At the HSE06 hybrid DFT level, LaY3Zn3Ga (space group R-3m) (R-3m order with 25% unlike pairs) shows a density of states N(E) averaged over approximately E_F ± 0.4 eV of 0.657 states/eV per atom. At the DFT-LDA level, orthorhombic SrPdFeAs2 (space group F222) (+0.8% axial strain in the [001] direction) shows a density of states N(E) averaged over approximately E_F ± 0.4 eV of 0.622 states/eV per atom and a largest on-site spin moment of 2.079 μ_B. At the DFT (PBEsol) level, Ti7CoCu8 (space group Pmm2) (+1.5% uniaxial strain along [001]) shows a density of states N(E) averaged over approximately E_F ± 0.4 eV of 0.671 states/eV per atom, an E_strain of 0.829 meV atom⁻¹ and a longitudinal stress in uniaxial tension (+) or compression (−) of 1.406 GPa. At the r2SCAN meta-GGA level, tetragonal CoRh6Ni (space group I4/mmm) shows a density of states N(E) averaged over approximately E_F ± 0.4 eV of 1.252 states/eV per atom, an electron spin polarization in an energy window around E_F of -10.90 % and a largest on-site spin moment of 2.177 μ_B. According to HSE06 hybrid DFT, trigonal Co6NiTa2V2 (space group P3m1) (under biaxial strain of -1.5% in the (0001) plane) has a density of states N(E) averaged over approximately E_F ± 0.4 eV of 0.387 states/eV per atom. According to DFT-LDA, Ag4Fe2Sn2Se7S (space group Pm) (at 2 GPa) has a density of states N(E) averaged over approximately E_F ± 0.4 eV of 0.433 states/eV per atom and a largest on-site spin moment of 2.980 μ_B. According to PBEsol+SOC, hexagonal SrMn2Al9 (space group P6/mmm) has a density of states N(E) averaged over approximately E_F ± 0.4 eV of 0.487 states/eV per atom, a largest on-site spin moment of 1.392 μ_B and a largest single-atom μ_orb (magnitude) of 0.015 μ_B. According to SOGGA11, tetragonal Ca3V2O7 (space group I4/mmm) (keeping the Sr3V2O7 lattice) has a density of states N(E) averaged over approximately E_F ± 0.4 eV of 0.365 states/eV per atom, an electron spin polarization in an energy window around E_F of 4.13 % and a largest on-site spin moment of 0.085 μ_B. According to vdW-DF2, orthorhombic Hf4CoNi3Si4 (space group Pmm2) (keeping the V4CoNi3Si4 lattice) has a density of states N(E) averaged over approximately E_F ± 0.4 eV of 0.455 states/eV per atom. According to r2SCAN+rVV10, tetragonal Ta8Ru3Cu5 (space group P4mm) has a density of states N(E) averaged over approximately E_F ± 0.4 eV of 0.488 states/eV per atom. According to rev-vdW-DF2, monoclinic ordered SnSe0.25S0.75Te (space group Cm) (shear strain of +2.4% between the [010] and [100] directions) has a density of states N(E) averaged over approximately E_F ± 0.4 eV of 0.351 states/eV per atom, an E_strain of 0.452 meV atom⁻¹ and a shearing stress of 0.215 GPa. At the DFT (PBEsol) level, MnFeNi6 (space group P4/mmm) shows a density of states N(E) averaged over approximately E_F ± 0.4 eV of 0.926 states/eV per atom, an electron spin polarization in an energy window around E_F of -16.17 % and a largest on-site spin moment of 3.182 μ_B. At the r2SCAN meta-GGA level, orthorhombic FePtCu (space group Imm2) (two-up, one-down spin sequence) shows a density of states N(E) averaged over approximately E_F ± 0.4 eV of 0.644 states/eV per atom, an electron spin polarization in an energy window around E_F of -10.81 %, a largest on-site spin moment of 3.233 μ_B and an energy relative to the FM-initialized state of 180.1 meV per Fe atom. At the r2SCAN+SOC level, rhombohedral Ba2CoB2O6 (space group R-3m) (remark: doubtful: the average over energy may be far from the value at the Fermi level itself, and can even change the other way) shows a density of states N(E) averaged over approximately E_F ± 0.4 eV of 0.248 states/eV per atom. According to HSE06 hybrid DFT, orthorhombic NaGe6 (space group Cmcm) has a density of states N(E) averaged over approximately E_F ± 0.4 eV of 0.267 states/eV per atom. According to HSE06 hybrid DFT, orthorhombic RhNiPt2Al4 (space group Imm2) (-0.8% axial strain in the [010] direction) has a density of states N(E) averaged over approximately E_F ± 0.4 eV of 0.318 states/eV per atom. At the DFT (PBEsol) level, Pd3InSn2 (space group P63/mmc) shows a density of states N(E) averaged over approximately E_F ± 0.4 eV of 0.513 states/eV per atom. According to DFT-LDA, trigonal AlGa5N5As (space group P3m1) has a density of states N(E) averaged over approximately E_F ± 0.4 eV of 0.102 states/eV per atom. According to r2SCAN meta-GGA, cubic Y3As4 (space group I-43d) has a density of states N(E) averaged over approximately E_F ± 0.4 eV of 0.633 states/eV per atom. According to DFT (PBEsol), monoclinic In4Al2NSb5 (space group Pm) has a density of states N(E) averaged over approximately E_F ± 0.4 eV of 0.175 states/eV per atom. At the r2SCAN+rVV10 level, Ru6Pt6CuNi3 (space group Fmm2) (on the lattice of Ru6Co6CuNi3) shows a density of states N(E) averaged over approximately E_F ± 0.4 eV of 1.053 states/eV per atom. At the rVV10 level, Ni2BiCuIn8 (space group P422) shows a density of states N(E) averaged over approximately E_F ± 0.4 eV of 0.472 states/eV per atom. According to DFT (PBEsol), hexagonal Zr4CdC3 (space group P63/mmc) has a density of states N(E) averaged over approximately E_F ± 0.4 eV of 0.398 states/eV per atom. At the WC level, CoNi5Si6 (space group Pmm2) shows a density of states N(E) averaged over approximately E_F ± 0.4 eV of 0.284 states/eV per atom. According to BEEF-vdW, FeCu2 (space group P21/m) (remark: not the ground state) has a density of states N(E) averaged over approximately E_F ± 0.4 eV of 1.006 states/eV per atom and a largest on-site spin moment of 2.493 μ_B. According to GFN1-xTB (tight binding), γ-Ti3O5 (remark: doubtful: the average over energy may be far from the value at the Fermi level itself, and can even change the other way) has a density of states N(E) averaged over approximately E_F ± 0.4 eV of 1.383 states/eV per atom. According to AM05, tetragonal HfMn2Zn3 (space group P4/mmm) has a density of states N(E) averaged over approximately E_F ± 0.4 eV of 0.668 states/eV per atom and a largest on-site spin moment of 3.190 μ_B. According to r2SCAN+rVV10, orthorhombic ZrCrP (space group Pnma) has a density of states N(E) averaged over approximately E_F ± 0.4 eV of 0.407 states/eV per atom and a largest on-site spin moment of 2.690 μ_B. At the vdW-DF2 level, monoclinic ordered Ti0.5Zr0.5Se1.75Te0.25 (space group Pm) shows a density of states N(E) averaged over approximately E_F ± 0.4 eV of 0.316 states/eV per atom. At the revTPSS level, LaIrSi (space group P213) (at 2 GPa) shows a density of states N(E) averaged over approximately E_F ± 0.4 eV of 0.397 states/eV per atom. At the HSE06 hybrid DFT level, Nb2Co5NiAl4 (space group I4/mmm) shows a density of states N(E) averaged over approximately E_F ± 0.4 eV of 0.292 states/eV per atom. At the DFT-LDA level, tetragonal PuIn3 (space group P4/mmm) (remark: not the ground state) shows a density of states N(E) averaged over approximately E_F ± 0.4 eV of 2.036 states/eV per atom and a largest on-site spin moment of 5.184 μ_B.